Calculated properties

vdW-DF-cx run on Al₅PAs₄ (space group R3m, #160), ε_biax = +1% in the (0001) plane finished: CBM effective mass = 0.33 m_0
GGA-PBE run on LiCo₃C (lithium cobalt carbide) (space group Pm3̄m, #221), ferromagnetic finished: total magnetic moment per atom = 0.40 μ_B/atom
r²SCAN run on Ba₂ZrSnO₆ (barium zirconium tin oxide) (space group Fm3̄m, #225) finished: formation energy per atom = -3.10 eV atom⁻¹
rev-vdW-DF2 run on GaInPSb (space group R3m), +0.8% uniaxial strain along [0001] finished: total energy per atom referenced to zero strain = 0.486 meV/atom, σ (uniaxial, tension positive) = 0.765 GPa
LDA run on ScBN₂ (space group P6̄m2, #187) (remark: doubtful: it relaxed to a cell whose proportions differ from the given one's by over 8%) finished: lowest zone-centre optic mode frequency (negative when imaginary) = -470.0 1/cm
LDA run on tin(IV) sulfide (space group I4̄2d, #122), under +3.6% shear between [001] and [110] finished: mh* (harmonic average over directions) = 0.409 m_0, total energy per atom referenced to zero strain = 2.104 meV/atom, τ = 0.756 GPa
GGA-PBE run on InAlN2 (space group P3m1) finished: CBM effective mass = 0.12 m_0
LDA run on copper (remark: doubtful) finished: Poisson's ratio (Voigt–Reuss–Hill average) = 0.353, longitudinal sound speed in the polycrystalline material = 5.451 km/s, transverse acoustic velocity vT in polycrystalline form = 2.600 km/s, θD from elastic constants = 393.2 K; vs experimental value: Poisson's ratio 0.35 (fcc, 293 K), longitudinal speed of sound 4.7 km/s (polycrystal, 293 K), transverse speed of sound 2325 m/s (293 K), Debye temperature 310 K (fcc, approximate, temperature dependent)
LDA run on GaAlN2 (space group P3m1), -2.4% biaxial strain in the (0001) plane finished: average volume per atom = 10.3 A^3/atom
GGA-PBEsol run on MgGeSb₂ (space group Pna2₁, #33), ε_biax = +0.5% in the (001) plane finished: mh* (harmonic average over directions) = 0.094 m_0, total energy per atom referenced to zero strain = 0.376 meV/atom, average of the two in-plane principal stresses (tension taken as positive) = 0.410 GPa
LDA run on GaAlAsSb (space group R3m) finished: calculated direct band gap = 0.425 eV
MACE-MPA-0 (machine-learned potential) run on NbCo (space group Pm-3m) (remark: without LO-TO splitting) finished: top zone-centre optical mode = 128 1/cm
GGA-PBEsol run on TaNb3N4 (space group Pmm2), +4.5% biaxial strain in the (001) plane finished: lowest zone-centre optic mode frequency (negative when imaginary) = 152.0 1/cm
LDA run on K3TaO8 (space group I-42m) finished: calculated bandgap = 3.05 eV
PET-OMat-S (machine-learned potential) run on GaAsP2Se6 (space group P21) finished: lowest zone-centre optic mode frequency (negative when imaginary) = 22.38 1/cm
r²SCAN run on Zn3S2Te (space group P3m1) finished: mh* (harmonic average over directions) = 0.292 m_0
LDA run on NbSnSe₄ (niobium tin selenide) (space group P2/m, #10), constrained to the NbSnS₄ lattice finished: calculated bandgap = 0.00 eV
SCAN run on TiGeO₄ (space group P2₁/c, #14), -4.5% axial strain in the [100] direction finished: calculated bandgap = 2.16 eV
PBE+D3(BJ) run on In₄TeSeS₂ (space group R3m, #160), under +3.38% shear between [11̄00] and [0001] (remark: doubtful: the gap is so narrow that the bands may be inverted) finished: mh* (harmonic average over directions) = 0.679 m_0
LDA run on Cd6S2Se3Te (space group P3m1) finished: compression modulus = 58 GPa
GGA-PBE run on Ba₂YCu₅S₆ (barium yttrium copper sulfide) (space group C2/m, #12), ε_biax = +1.5% in the (100) plane finished: CBM effective mass = 0.58 m_0
r²SCAN run on Mg4Co6O13 (space group Fmm2) finished: total magnetic moment per atom = 0.00 μ_B/atom
MACE-MPA-0 (machine-learned potential) run on SiGe₃ (space group P3m1, #156), ε_biax = +0.75% in the (0001) plane finished: total energy per atom referenced to zero strain = 1.338 meV/atom, average of the two in-plane principal stresses (tension taken as positive) = 1.246 GPa
WC run on Pt₂CuAl intermetallic (space group P4/mmm, #123), +3% [110] uniaxial strain, lateral dimensions fixed finished: calculated bandgap = 0.00 eV